First-principles data

| Formula | Symmetry | Functional | Calculated E_gap [eV] |
|---|---|---|---|
| trigonal AsCdSb | No. 156 | HSE06 hybrid DFT | 0.00 |